DFT results

## zircon-type hafnium silicate, Si-site P paired with O-site F, charge 0, atom: P with 3 O at 1.57 to 1.59 Å and 1 Si at 2.33 Å, part of the defect
r2SCAN ΔSCF results
remark: such values missed their lab check, which had only other elements
P 2p BE shift referenced to the phosphorus-on-silicon defect with charge +1: -2.52 eV
initial-state P 2p binding-energy shift with respect to the P_Si defect with charge +1: -2.20 eV
final-state screening term in ΔEB(P 2p) relative to P_Si(q = +1): -0.32 eV

## overlayer of Al₂O₃ on (001)-oriented InP terminated by indium atoms, added P atom (bonded to 2 O at 1.54 to 1.70 Å and 1 P at 2.36 Å; 0.4 Å into the InP from the interface) at P on In's site (charge 0; 0.4 Å into the InP from the interface) in a stack
r2SCAN ΔSCF on HSE06 geometries results
remark: atoms' shifts narrowly missed their lab check; one small model of the interface; this charge may be bound only by the small cell
P 2p binding energy minus its average over interior sites of the InP without the defect: 2.60 eV

## gallium phosphide, H in an interstitial position paired with Ga-site Zn, charge 0, atom: P with 1 Zn at 2.29 Å and 3 Ga at 2.34 to 2.35 Å, 2.3 Å from the defect
r2SCAN ΔSCF results
remark: such values missed their lab check, which had only other elements; one k-point can split like atoms by about 0.3 eV
P 2p XPS chemical shift relative to the defect-free host: -0.21 eV
P 2p initial-state CLS vs. defect-free bulk: -0.25 eV
final-state relaxation contribution to the P 2p BE shift from the perfect-lattice value: 0.04 eV

## indium phosphide, P vacancy paired with In-site Si, charge 0, atom: P with 1 Si at 2.34 Å and 3 In at 2.57 to 2.59 Å, 2.3 Å from the defect
r2SCAN ΔSCF results
remark: such values missed their lab check, which had only other elements; one k-point can split like atoms by about 0.3 eV
P 2p XPS chemical shift relative to the defect-free host: 0.18 eV
P 2p initial-state CLS vs. defect-free bulk: 0.20 eV
final-state relaxation contribution to the P 2p BE shift from the perfect-lattice value: -0.02 eV